Ge substituting for Pd in PdAl (P213) (1 in 16) was studied in N12, where its electronic density of states near the Fermi level (within about 0.4 eV) equals 0.216 states/eV per atom. Cr3N2 (R-3c) was studied in DFT (LDA), where its electronic density of states near the Fermi level (within about 0.4 eV) equals 1.005 states/eV per atom. A neutral O interstitial defect (O_i) in V3P (Pm-3n, no. 223) (32-site supercell) was studied in DFT (r2SCAN) (remark: doubtful: the average over energy may be far from the value at the Fermi level itself, and can even change the other way), where its electronic density of states near the Fermi level (within about 0.4 eV) equals 0.567 states/eV per atom. ordered BaSbAs0.5P1.5 (P1, no. 1) was studied in DFT-PBEsol, where its electronic density of states near the Fermi level (within about 0.4 eV) equals 0.159 states/eV per atom and its energy of mixing ΔE_mix (reference states: BaSbAs2 and BaSbP2, both in space group C2/m) equals 6.452 meV per atom.